Calculated properties

Compound	System	Functional	Remark	Lower estimate of log10 of the relative uptake rate, Co(0001) vs. SiO2, at T = 150 °C	Lower estimate of log10 of the relative uptake rate, Co(0001) vs. SiO2, at T = 250 °C	Lower estimate of log10 of the relative uptake rate, Co(0001) vs. SiO2, at T = 350 °C	log10(uptake rate on Co(0001) / uptake rate on SiO2) at 150 °C, upper limit	log10(uptake rate on Co(0001) / uptake rate on SiO2) at 250 °C, upper limit	log10(uptake rate on Co(0001) / uptake rate on SiO2) at 350 °C, upper limit
bare Co(0001) versus amorphous SiO2 with 4.1 OH per nm²	initial uptake of (1,3-cyclohexadiene)(p-cymene)ruthenium with no inhibitor, precursor at 10 Pa	transition-state theory on optB88-vdW//r2SCAN+rVV10 (no better than guessing on published processes)	r2SCAN+rVV10 missed its lab check on sticking probabilities; first steps on ideal surfaces, not a film's selectivity; one patch of a glass that a learned potential made; the limits are for a further step that takes 1 s or no time; the slab has a lower form; this approach missed its lab check on selectivity; uptake on SiO2 may be too low	-0.7	-1.5	-1.6	3.4	5.7	6.7